DFT results

| compound | symmetry | system | method | remark | result |
|---|---|---|---|---|---|
| Ag2In2GeO6 | C2/m | - | HSE | - | calculated energy gap 1.93 eV |
| layered hexagonal MgMoN2 | - | point defect Na_Mo, 1 in 8 | WC | doubtful: it includes the strain energy of another functional's geometry | substitution energy 6.54 eV |
| YCuIn | P-62m | - | r²SCAN | - | atomic volume 21.0 A^3/atom |
| KNaLaNbO5 | P4/nmm | Sn substituting for Nb, 1 in 4 | r²SCAN+D3(BJ)-ATM | - | calculated width of the largest electronic gap close to EF 4.077 eV; calculated HOMO-LUMO energy gap ΔEHL 0.000 eV |
| rhombohedral tetrapotassium cadmium hexachloride | R-3c | point defect V_K (q = 0) (6-fold site), 44-atom cell, from the pure elements | PET-OMat-S (machine-learned potential) | - | defect formation energy 3.50 eV |
| tetragonal TiV intermetallic | P4/nmm | - | MACE-MPA-0 (machine-learned potential) | - | atomic volume 15.2 A^3/atom |
| PbClI | P4/nmm | (100) surface, 7.1 Å film | HISS+SOC | - | ionization potential (IP) 7.00 eV |
| triclinic As3Be2GePSi | P1 | - | GGA-PBEsol | - | effective mass of electrons 0.30 m_0 |
| tetragonal Ca2Pd3AuSi4 (calcium palladium gold silicide) | P-4m2 | point defect V_Pd (q = 0) (site 1 of 3), 40-atom cell, from the pure elements | WC | doubtful: it includes the strain energy of another functional's geometry | defect formation energy 2.24 eV |
| nickel monosilicide | - | (001) surface slab, about 11 Å thick, with Hf for the outermost Ni | GGA-PBEsol | - | workfunction 4.32 eV |
| CoPt2Ni2Si4 | - | (11-20) film, about 8 Å thick, with Mo for the outermost Co | N12 | - | DOS near EF (about ±0.2 eV) 0.518 states/eV per atom |
| monoclinic V2Se3 (vanadium selenide) | P21/m | point defect Sb_Se (3-fold site), 1 in 18 | PET-OMat-S (machine-learned potential) | - | substitution energy 1.76 eV |
| rhombohedral La6IrCo intermetallic | R-3 | point defect Ni_Co, 1 in 4 | r²SCAN | - | lattice parameter along the a axis 6.892 Å; lattice constant c 20.01 Å; average bond length at the dopant site (6 nearest neighbors) 2.847 Å; relative variation of the volume per atom 0.282 % |
| monoclinic dimagnesium tricarbide | C2/m | point defect Cd_Mg, 1 in 24 | r²SCAN | - | substitution energy 2.20 eV |
| TiSnSSe3 | Pm | sheet, 1 layer | LDA | doubtful | workfunction 6.01 eV |
| hexagonal AuGeHf4N2(11-20) surface | P-6m2 | 6.4 Å film | GGA-PBEsol | doubtful | DOS near EF (about ±0.2 eV) 0.547 states/eV per atom |